non-crystalline In–Ga–Zn oxide with [In]:[Ga]:[Zn] = 2:3:1, O atom (neighbours Ga at 1.88 Å (which has 4 O), Zn at 1.94 Å (4 O), In at 2.33 Å (5 O); 1.53 Å from the defect) at an O vacancy (charge +2; the missing O was bonded to 2 In, 1 Ga and 1 Zn; nearest metals Ga at 1.7 Å, Zn at 2.1 Å, In at 2.4 Å, In at 2.5 Å and In at 3.5 Å), 1 eV smearing, energy calibration from the experimental ZnO peak position by LAK with a full core hole on r²SCAN geometries (remark: such values missed their lab check; a learned potential made the glass; includes a lasting rearrangement of the glass) => E$_{onset}$ (O K-edge, σ = 0.25 Mb) 531.62 eV, center of mass of the O K-edge XAS spectrum between 528 and 548 eV 537.84 eV, E$_{peak}$ of the O K-edge absorption (single peak) 534.3 eV
otherwise H-terminated Si(110), band of the bend of SiH bonded to Ge and two Si (4 modes per cell) at the reacting site after the step Si2H6(g) → Si2H5* + H* (at two bonded surface atoms (bare Si and bare Ge)), 1.3 nm² surface cell by r²SCAN+rVV10 (remark: the product may have lower forms) => intensity-weighted mean harmonic frequency 629 cm⁻¹, harmonic freq. (deuterated, H → D) 472 cm⁻¹
Si–C bond cleavage by aqueous NH$_{2}$O⁻ in the low-k organosilicate cluster model Si(OSiH$_{3}$)(OH)$_{2}$-CH$_{3}$, 1 M etchant, 3 more waters treated explicitly, associative channel by B3LYP-D4/C-PCM (remark: this method missed its lab check; B3LYP-D4 and ωB97M-V disagree, so the saddle may be misplaced) => free energy rise between the two structures that determine the ωB97M-V barrier (25 °C) 179.1 kJ/mol
As on Al's site near the interface of Al2O3 on cation-terminated In0.5Ga0.5As(001), 3.2 Å into the amorphous Al2O3 from interface 1, the upper cation-terminated (001) face of In0.5Ga0.5As against Al2O3, at a site bonded to 4 O by HISS (remark: one site in one model; not converged with the cell's size; the same calculation in HSE06 missed its lab check) => ε(+2/0) − E$_{VBM}$, In$_{0.5}$Ga$_{0.5}$As 0.09 eV
(111) surface of TiN with a full oxygen overlayer where the next nitrogen layer would lie and hydrogen on every third oxygen atom, Ta atom (bonded to H and 5 Cl) of intact adsorbed TaCl5, adsorbate coverage of 1.08 per nm² by r²SCAN ΔSCF on r²SCAN+rVV10 geometries (remark: its lab check passed, but had no case like this; an idealized termination; its calibration, in a metal, may not carry over; a bond of the surface opens; less sure for a transition metal in a compound) => BE(Ta 4f7/2) relative to the Fermi edge with single-line experimental calibration 25.33 eV
monoclinic gallium oxide, Ca$_{Ga}$-N$_{O}$ complex, C1-symmetric configuration at the Ga (CN 6) and O (CN 3) positions, charge +3 by r2SCAN => average distance between the defect N atom and 2 neighboring O atoms 1.361 Å, net spin magnetic moment 1 μB
3C-SiC (F-43m) with Mn on 3.12% of the Si sites (1.5×10²¹ cm⁻³), periodic array of neutral dopants, at the undoped r2SCAN lattice, no spin-orbit coupling by r2SCAN (remark: not checked against measurements) => average energy of the majority-spin Mn d-derived valence-band level, referenced to the valence band maximum -0.87 eV, bottom of the majority-spin Mn d level in the valence band (above the valence band edge) -1.47 eV, top of the majority-spin Mn d level in the valence band above the valence band edge -0.37 eV, occupation of the majority-spin Mn d level in the valence band 100 %, share on Mn of the majority-spin Mn d level in the valence band 34 %
zincite (zinc oxide), Pt$_{i}$ by G₀W₀@r²SCAN + r²SCAN relaxation energies (remark: a lower state may be missing; spin-orbit coupling matters here, and is left out; less sure for a partly filled d or f shell; the host's gap may be too narrow; not converged with the cell's size; not checked against measurements) => (0/+) donor level above the valence band 1.80 eV
HZO (Pc, monoclinic), W$_{Hf}$-V$_{Hf}$ complex, polar orthorhombic phase, Hf and Zr in alternate (001) planes, charge -3, spin 1/2, about C1 symmetry, nucleus: Zr with 7 O at 1.94 to 2.46 Å, 3.87 Å from the atom with the most spin by DD-PBE0 on HSE06 geometries => net unpaired spin inside the atomic Voronoi polyhedron 0.003 electrons
In-site-doped InP (F-43m) with 3.1×10²⁰ Tl atoms per cm³ (1.56% of that sublattice), without spin-orbit coupling, r2SCAN+rVV10 cell size and shape kept as before doping, periodically spaced neutral dopants by LAK on r²SCAN geometries (remark: not checked against measurements) => ΔE$_{VBM}$ (doped minus undoped, host cores aligned) 0.009 eV, fraction of spectral weight preserved at the valence band edge 100 %, VBM weight on Tl 0.6 %, conduction-band shift ΔE$_{c}$ relative to the undoped crystal, aligned at the host cores -0.035 eV, Bloch spectral weight of the CB edge 97 %, Tl contribution to the conduction band minimum 3.0 %
AB-type thermal ALD of Rh on Rh(211) (A = Rh(EtCp)(chd), B = H$_{2}$), doses: 10 Pa for 2 s then 100 Pa for 10 s, with 5 s purges, chd: 1,3-cyclohexadiene by a mean-field microkinetic model on r²SCAN+rVV10//rev-vdW-DF2 (worse than guessing on published processes) (remark: this model missed its lab check; every site acts as a step edge in the model; the precursor already loosens a ligand as it lands; the model has no sink for the precursor's carbon, so any that stays limits growth; the slab's lower magnetic state isn't used) => T$_{min}$ of the ALD window (scan range 50–400 °C) 325 °C
alpha-alumina (R$\bar{3}$c, rhombohedral), Cl$_{O}$-Si$_{Al}$ complex, charge +1, spin 1/2, about C1 symmetry, nucleus: O with 3 Al at 1.80 to 1.94 Å, 2.42 Å from the atom with the most spin by HSE06 (remark: this charge is never the stable one) => ¹⁷O HFC principal value A$_{ii}$ (lowest in magnitude) -59.7 MHz, ¹⁷O principal hyperfine coupling constant (middle by magnitude) -60.0 MHz, ¹⁷O principal hyperfine coupling constant (largest in magnitude) -92.7 MHz, core correction A$_{1c}$ to the ¹⁷O Fermi-contact hyperfine coupling 7.90 MHz
amorphous In-Zn-O with In:Zn = 5:1, In atom (bonded to 5 O; 2.70 Å from the defect) at an O vacancy with one H 2.3 Å away (charge -1; as H on metal; the missing O was bonded to 1 In and 2 Zn; the metals nearest to the vacant site are Zn at 1.5 Å, Zn at 1.6 Å, In at 1.8 Å, In at 3.0 Å and In at 3.7 Å) by HSE06 on r²SCAN geometries (remark: such values missed their lab check, which had only other elements; a learned potential made the glass; it may ionize in a larger cell; metals trap two of the electrons, and in HSE06 such forms are almost never as stable as charge +1) => ¹¹⁵In quadrupolar coupling constant C_Q 237 MHz
Zn2SnO4 (P4122) with Sb on 3.12% of the Zn sites (7.7×10²⁰ cm⁻³), periodic array of neutral dopants, site beside 4 O, at the undoped r2SCAN lattice, site symmetry 2, no spin-orbit coupling by LAK on r²SCAN geometries (remark: the same calculation in HSE06 missed its lab check) => conduction-electron optical mass m$_{opt}$ 0.441 mₑ, Drude plasma frequency 1.55 eV
amorphous In-Ga oxide (In:Ga = 1:2), O atom (bonded to 1 In and 3 Ga; 2.88 Å from the defect) at an O vacancy (charge 0; the missing O was bonded to 2 In and 1 Ga; nearest metals In at 1.6 Å, Ga at 1.8 Å, In at 2.7 Å, Ga at 3.0 Å and Ga at 3.3 Å) by HSE06 on r²SCAN geometries (remark: such values missed their lab check; a learned potential made the glass) => ¹⁷O quadrupolar coupling constant C_Q 2.46 MHz
m-zirconia, Ni$_{i}$, charge state +2 by HSE06 => Ni-O bond length (2 nearest O atoms) 1.84 Å, Ni–O bond-stretching force constant (2 nearest O neighbours) 11.2 eV/Å², 3rd to 4th shortest Ni–O interatomic distance 1.86 Å, spring constant for stretching between nickel and the 3rd to 4th closest oxygen atoms 12.1 eV/Å², Ni-Zr bond length (2 nearest Zr atoms) 2.53 Å, Ni–Zr bond-stretching force constant (2 nearest Zr neighbours) 6.7 eV/Å²